Simulation summary

Formula; Symmetry; Theory; Result
ScHfAg₂Sn₂ intermetallic; P3m1, No. 156; r2SCAN; "unscreened Drude plasma energy 2.89 eV; minimum Drude plasma frequency over polarization directions 2.77 eV; lowest plasmon excitation energy 13.29 eV; αs (opaque sample) 48 %; VLT (10 nm film) 24 %; bandwidth of hyperbolic dispersion 0.00 eV"
DyNi₂Ge₂ (dysprosium nickel germanide); I4/mmm, No. 139; r2SCAN; (ρλ)_max (worst transport axis) 12.5 ×10⁻¹⁶ Ω m²
La₆CO₂N₃; C2/m, No. 12; r2SCAN; mean ε2 over 800–2500 nm (interband only, no Drude term) 4.1
Cu₃Pt₃Te₈ (copper platinum telluride); R3̄m, No. 166; r²SCAN+rVV10; formation enthalpy -0.23 eV atom⁻¹
Sc₂VCo₃ intermetallic; P6₃/mmc, No. 194; r2SCAN; "magnitude of e²qQ/h at the V site 4.45 MHz; highest nuclear quadrupole resonance frequency of vanadium 0.954 MHz; Vzz(Co) 2.67 ×10²¹ V/m²; EFG asymmetry parameter η at the Co site 0.12; magnitude of e²qQ/h at the Co site 27.1 MHz; highest nuclear quadrupole resonance frequency of cobalt 5.81 MHz"
Zr₃P₂ (zirconium phosphide); Pnma, No. 62; r2SCAN; "real permittivity ε′ at 633 nm 1.2; ε″(633 nm) 19"
Cs3Tl2I2Br5; I4/mmm; r²SCAN+rVV10; DOS(EF) (with SOC) 0.22 per eV per atom
BaCoN (barium cobalt nitride); Pnma, No. 62; r2SCAN; "Co–N nearest-neighbor distance 1.76 angstrom; Ba–N nearest-neighbor distance 2.78 angstrom"
Rb₃LiPu₂Se₆ (rubidium lithium plutonium selenide); C2/m, No. 12; r²SCAN+rVV10; "Vzz(Li) 0.036 ×10²¹ V/m²; EFG asymmetry parameter η at the Li site 0.32; magnitude of e²qQ/h at the Li site 0.035 MHz; highest nuclear quadrupole resonance frequency of lithium 0.018 MHz"
C10H8Cu2N8; P21/c; r²SCAN+rVV10 shifted to the HSE06 gap; "index of refraction at 589 nm almost perpendicular to the ab-plane 2.11; n (E ∥ b, λ = 589 nm) 2.48; n (λ = 589 nm, E at 9° to a) 3.01"
Rb2MnTe2; Ibam; r²SCAN+rVV10; me* 3.10 m_e
Cs3NaZn2Sn2; Pm; r2SCAN; me* 0.80 m_e